PBEsol on HSE06 geometries predicts that La on Zr's site next to Ta on Hf's site in HfZrO4 in Pc (polar orthorhombic phase, Hf and Zr in alternate (001) planes, charge -1, spin 1/2, about C1 symmetry, nucleus: O with 1 Hf at 2.07 Å, 2 Zr at 2.19 to 2.20 Å and 1 Ta at 2.30 Å, 2.3 Å from the atom with the most spin) has an isotropic part of the ¹⁷O hyperfine tensor of 0.87 MHz, an anisotropic part b of the ¹⁷O hyperfine interaction (A∥ = a_iso + 2b) of -3.23 MHz and a Voronoi atomic spin population ρ of 0.036 electrons.
HSE06 predicts that La on Hf's site next to Si on Hf's site in monoclinic HfO2 in P21/c (charge 0, spin 1/2, about C1 symmetry, nucleus: O with 3 Hf at 2.05 to 2.12 Å, 2.68 Å from the atom with the most spin) (remark: a lower, rearranged state exists) has an isotropic part of the ¹⁷O hyperfine tensor of -5.01 MHz, an anisotropic part b of the ¹⁷O hyperfine interaction (A∥ = a_iso + 2b) of -3.52 MHz, a ¹⁷O C_Q of -0.73 MHz, a quadrupole asymmetry parameter of 0.72, a Voronoi atomic spin population ρ of 0.019 electrons and a N_s↑ − N_s↓ in the atom's PAW sphere of 0.001 electrons.
HSE06 predicts that W on Ge's site in rutile GeO2 in P42/mnm (charge +1, spin 1/2, about D2h symmetry, nucleus: O with 3 Ge at 1.87 to 1.91 Å, 4.42 Å from the atom with the most spin, mean of 8 alike) has an isotropic part of the ¹⁷O hyperfine tensor of -0.99 MHz, an anisotropic part b of the ¹⁷O hyperfine interaction (A∥ = a_iso + 2b) of -0.40 MHz, a ¹⁷O C_Q of 8.03 MHz, a quadrupole asymmetry parameter of 0.07, a Voronoi atomic spin population ρ of 0.002 electrons and a PAW-sphere p spin population of the atom of 0.001 electrons.
HSE06 gives Ca substituting for Ga complexed with Cl substituting for O (CaGa–ClO) in monoclinic Ga2O3 (charge +1, spin 1/2, on the O site with 3 Ga at a mean 1.91 Å and the Ga site with 6 O at a mean 2.00 Å, about C1 symmetry, nucleus: O with 3 Ga at 1.83 to 1.95 Å, 2.97 Å from the atom with the most spin) an isotropic part of the ¹⁷O hyperfine tensor of -4.94 MHz, an anisotropic part b of the ¹⁷O hyperfine interaction (A∥ = a_iso + 2b) of -4.80 MHz, a ¹⁷O C_Q of 4.68 MHz, a quadrupole asymmetry parameter of 0.45, a Voronoi atomic spin population ρ of 0.025 electrons and a N_s↑ − N_s↓ in the atom's PAW sphere of 0.001 electrons.